Compound  System  Functional  dTS(C–H) of the bond cleaved in the reaction [Å]  Lower bound for the imaginary normal-mode frequency of the first-order saddle point [cm⁻¹]  Zero-point correction to the activation energy measured from the separated reactants [eV]
bare ruthenium(0001)  reaction FC6H4NH2 → C6H5FN* + H* (by C-H scission), 1.01 nm² supercell  r²SCAN+rVV10  1.66  936  -0.22